r2SCAN+rVV10 with HSE06 band edges gives Hf-site Ta in HfS$_2$ (hafnium sulfide) in P6$_3$/mmc (under the most favorable growth conditions for the defect) (remark: further charges may be stable) a charge-state +1 formation energy (E$_F$ at the VB maximum) of -0.64 eV, a charge-state 0 formation energy (E$_F$ at the VB maximum) of 0.57 eV and a charge-state -1 formation energy (E$_F$ at the VB maximum) of 2.46 eV.
r2SCAN with HSE06 band edges predicts that a Pb-site vacancy in ordered PbZr$_{0.8}$Ti$_{0.2}$O$_3$ in Cm (Wyckoff position 2a at (-0.0, 0, 0.8), chemical potentials most favourable to the defect) has a charge-state +1 formation energy (E$_F$ at the VB maximum) of 3.25 eV and a charge-state -2 formation energy (E$_F$ at the VB maximum) of 4.04 eV.
r2SCAN+rVV10 with HSE06 band edges gives a Te-site vacancy in ordered AgGaTe$_{1.5}$Se$_{0.5}$ in C2 (Wyckoff position 2a at (0, 0.71, 0), chemical potentials most favourable to the defect) (remark: further charges may be stable) a charge-state +2 formation energy (E$_F$ at the VB maximum) of 1.70 eV, a charge-state +1 formation energy (E$_F$ at the VB maximum) of 2.45 eV, a charge-state 0 formation energy (E$_F$ at the VB maximum) of 2.23 eV, a charge-state -1 formation energy (E$_F$ at the VB maximum) of 2.97 eV and a charge-state -2 formation energy (E$_F$ at the VB maximum) of 3.67 eV.
r2SCAN+rVV10 with HSE06 band edges gives Si-site Ni in ordered SiSe$_{0.5}$S$_{1.5}$ in Cm (under the most favorable growth conditions for the defect) a charge-state +1 formation energy (E$_F$ at the VB maximum) of 2.30 eV, a charge-state 0 formation energy (E$_F$ at the VB maximum) of 2.45 eV, a charge-state -1 formation energy (E$_F$ at the VB maximum) of 3.94 eV and a charge-state -2 formation energy (E$_F$ at the VB maximum) of 6.63 eV.
r2SCAN with HSE06 band edges gives a Ca-site vacancy in cubic antiperovskite BiCa$_3$N (under the most favorable growth conditions for the defect) a charge-state 0 formation energy (E$_F$ at the VB maximum) of 2.33 eV, a charge-state -1 formation energy (E$_F$ at the VB maximum) of 2.33 eV and a charge-state -2 formation energy (E$_F$ at the VB maximum) of 2.36 eV.
r2SCAN+rVV10 with HSE06 band edges predicts that a S-site vacancy in AgP$_2$S$_6$Sc in P$\bar{3}$1c (under the most favorable growth conditions for the defect) has a charge-state 0 formation energy (E$_F$ at the VB maximum) of 1.11 eV.
r2SCAN+rVV10 with HSE06 band edges predicts that C on P's site in In2AsP in I-42d (in the growth that favours it most) has a charge-state 0 formation energy (E$_F$ at the VB maximum) of 2.90 eV and a charge-state -1 formation energy (E$_F$ at the VB maximum) of 2.92 eV.
r2SCAN with HSE06 band edges gives O-site C in y-O$_7$Si$_2$Y$_2$ (lattice site 2e (0.99, 0.25, 0.34), growth environment where the defect forms most readily) (remark: further charges may be stable) a charge-state +4 formation energy (E$_F$ at the VB maximum) of -6.42 eV, a charge-state +3 formation energy (E$_F$ at the VB maximum) of -3.52 eV, a charge-state +2 formation energy (E$_F$ at the VB maximum) of -1.10 eV, a charge-state +1 formation energy (E$_F$ at the VB maximum) of 2.12 eV, a charge-state 0 formation energy (E$_F$ at the VB maximum) of 4.43 eV and a charge-state -1 formation energy (E$_F$ at the VB maximum) of 7.92 eV.